crystal, space group, system, functional, surface energy [J m-2]
TaWMo(100) surface, Fmm2, 6.3 Å thick layer, PET-MAD-S 1.6 (machine-learned potential), 3.6